{"compound": "the reaction Rh(CH2CHCHCH2)* + O* → Rh* + CH2CHCH(CH2)O* on Rh(100)", "method": "r²SCAN+rVV10//rev-vdW-DF2", "remark": "the same calculation in rev-vdW-DF2 missed its lab check; an earlier saddle may be higher", "activation energy relative to the separately adsorbed reactants [eV]": 1.93}